Computed values

| compound | space group | case | method | result |
|---|---|---|---|---|
| Nb6VPd | I4/mmm | (100) surface, 6.9 Å film | PBEsol | computed electronic band gap 0.00 eV |
| Ca8Pd5AuZn2 | Fmm2 | - | r²SCAN | V/N 24.3 Å3/atom |